Computed values

When substitutional Al on the In site in CdIn₂O₄ (cadmium indium oxide) (I4₁/amd) (1 in 8) is calculated with PET-OMAD-S (machine-learned potential), the substitutional energy is -3.22 eV.
We ran MACE-MPA-0 (machine-learned potential) on substitutional O on the N site (site 2 of 4) in hafnium zirconium nitride Hf₅ZrN₆ (P2/m) (1 in 12) and found that its substitutional energy is -1.13 eV.
We ran PET-MAD-S 1.6 (machine-learned potential) on substitutional vanadium on the Mo site in tungsten molybdenum silicide W₂MoSi₆ (C222) (1 in 4) and found that its substitutional energy is -0.24 eV.
When Nb substituting for Mo (15-fold site) in Mo5Si3 (P63/mcm) (1 in 20) is calculated with PET-OMat-S (machine-learned potential), the substitutional energy is -0.65 eV.